Computed values

- SnGe$_{4}$S$_{2}$Te$_{3}$ (Cm, #8), neutral tellurium vacancy (site 3 of 3), 30-atom supercell, elemental reference states: PET-OMAD-S (machine-learned potential) energy of formation 1.90 eV
- AuV$_{4}$SiC$_{2}$ (P-6m2, #187), neutral carbon-on-silicon antisite, 32-atom supercell, elemental reference states: DFT-HSE06 (remark: doubtful: it includes the strain energy of another functional's geometry) energy of formation 2.98 eV
- double perovskite InOsCa$_{2}$O$_{6}$, neutral oxygen vacancy (next to 1 Ca, 1 In and 1 Os), 40-atom supercell, elemental reference states: DFT-PBEsol (remark: not the ground state) energy of formation 4.28 eV
- Zn$_{3}$PtSr$_{2}$Ge$_{4}$ (P-4m2, #115), neutral germanium vacancy (site 1 of 3), 30-atom supercell, elemental reference states: DFT-PBEsol energy of formation 0.63 eV
- Pt$_{2}$RhSc (P4/mmm, #123), neutral platinum vacancy, 32-atom supercell, elemental reference states: DFT-HSE06 (remark: doubtful: it includes the strain energy of another functional's geometry) energy of formation 2.75 eV
- AlV$_{2}$ (I4/mmm, #139), neutral vanadium vacancy, supercell of 27 atoms, under aluminum-rich conditions: DFT-HSE06 (remark: doubtful: it includes the strain energy of another functional's geometry) energy of formation 1.96 eV
- GaIn$_{3}$S$_{3}$Se$_{3}$ (R3, #146), neutral sulfur vacancy, 40-atom supercell, elemental reference states: PET-OMat-S+D3(BJ) (machine-learned potential) energy of formation 1.95 eV
- GaIn$_{3}$P$_{2}$Sb$_{2}$ (Pm, #6), neutral indium vacancy (site 1 of 3), 32-atom supercell, elemental reference states: r²SCAN+D3(BJ)+SOC (remark: doubtful: it includes the strain energy of another functional's geometry) energy of formation 2.04 eV
- Co2Pt6Ni (Fmmm), neutral Co-on-Pt antisite (next to 2 Co, 2 Ni and 8 Pt), 27-atom cell, from the pure elements: DFT-PBEsol energy of formation 0.17 eV
- rock-salt LaSb (Fm-3m), neutral H interstitial, 32-atom cell, Sb-rich: DFT-r2SCAN energy of formation 0.88 eV
- TlNaO$_{2}$ (P6$_{3}$/mmc, #194), neutral sodium vacancy, 32-atom supercell, elemental reference states: DFT-PBEsol energy of formation 3.85 eV
- In$_{3}$Cu$_{8}$Hf (P1, #1), neutral indium-on-copper antisite (site 2 of 4), 36-atom supercell, elemental reference states: PET-OMAD-S (machine-learned potential) energy of formation 1.11 eV
- InSc$_{2}$S$_{4}$ (I4$_{1}$/amd, #141), neutral indium vacancy, 28-atom supercell, elemental reference states: DFT (LDA) (remark: doubtful: it includes the strain energy of another functional's geometry) energy of formation 0.21 eV
- Y$_{2}$LiNaF$_{8}$ (Cmcm, #63), neutral lithium interstitial, 24-atom supercell, elemental reference states: DFT-PBEsol (remark: doubtful: two programs disagree under PBEsol) energy of formation 1.31 eV
- MoNbN$_{2}$ (Pmma, #51), neutral nitrogen vacancy (next to 4 Mo and 2 Nb), 32-atom supercell, elemental reference states: OFR2 (remark: doubtful: it includes the strain energy of another functional's geometry) energy of formation 2.64 eV
- AlIn$_{6}$P$_{7}$ (Cm, #8), neutral indium vacancy (site 3 of 3), 28-atom supercell, elemental reference states: DFT-PBEsol energy of formation 4.17 eV
- Li2MgZnN2 (R3m), neutral Zn vacancy, 24-atom cell, from the pure elements: vdW-DF-cx (remark: doubtful: it includes the strain energy of another functional's geometry) energy of formation 2.85 eV
- NbHf$_{6}$C$_{7}$ (R-3m, #166), neutral oxygen at an interstitial site, 42-atom supercell, elemental reference states: DFT-r2SCAN (remark: doubtful) energy of formation 1.01 eV
- Si$_{3}$As$_{4}$ (P-43m, #215), neutral arsenic-on-silicon antisite, supercell of 28 atoms, under arsenic-rich conditions: DFT-PBEsol energy of formation 0.64 eV
- Zr$_{8}$NO$_{3}$ (C2/m, #12), neutral carbon at an interstitial site, 36-atom supercell, elemental reference states: r²SCAN+D3(BJ)-ATM energy of formation -1.35 eV
- AlFeRu$_{2}$ (P4/mmm, #123), neutral iron vacancy, 32-atom supercell, elemental reference states: DFT-PBEsol energy of formation 2.50 eV
- Ti$_2$WMoTe$_8$ (P$\bar{6}$m2), neutral Te-on-W antisite defect, 48-atom supercell, elemental reference states: rVV10 energy of formation 2.19 eV
- Zr$_{2}$Hf$_{2}$O (P4/mmm, #123), neutral hafnium vacancy (12-fold site), 40-atom supercell, elemental reference states: DFT-r2SCAN energy of formation 2.84 eV
- Al$_{4}$CuAg (P3m1, #156), neutral silver-on-aluminum antisite (site 4 of 4), 24-atom supercell, elemental reference states: DFT-PBEsol energy of formation 0.04 eV
- MgRh2BiO6 (R3), neutral Rh vacancy (site 1 of 2), 40-atom cell, from the pure elements: DFT-r2SCAN energy of formation 2.26 eV
- Ta$_{3}$Ti (P4/mmm, #123), neutral tantalum vacancy (next to 4 Ta and 4 Ti), supercell of 32 atoms, under titanium-rich conditions: DFT-HSE06 (remark: doubtful: it includes the strain energy of another functional's geometry) energy of formation 2.47 eV
- Cu$_{3}$AgBa$_{2}$As$_{4}$ (P-4m2, #115), neutral arsenic vacancy (site 1 of 3), 30-atom supercell, elemental reference states: PET-OMat-S (machine-learned potential) energy of formation 0.67 eV
- BiAgPd$_{6}$ (P4/mmm, #123), neutral bismuth interstitial, 32-atom supercell, elemental reference states: DFT-PBEsol energy of formation 3.55 eV
- Al$_{2}$Ga$_{3}$Sr$_{3}$ (P2$_{1}$/m, #11), neutral strontium vacancy (15-fold site), 32-atom supercell, elemental reference states: PET-OMAD-S (machine-learned potential) energy of formation 1.97 eV
- Au$_{5}$Pd$_{5}$Mg$_{2}$ (C2/m, #12), neutral magnesium vacancy, 36-atom supercell, elemental reference states: DFT-r2SCAN energy of formation 2.76 eV
- Co$_{9}$Se$_{8}$ (I4/mmm, #139), neutral cobalt interstitial, supercell of 34 atoms, under cobalt-rich conditions: DFT-PBEsol energy of formation 1.21 eV
- CoFeMnV (F-43m, #216), neutral iron vacancy, 32-atom supercell, elemental reference states: DFT-PBEsol (remark: doubtful) energy of formation 2.51 eV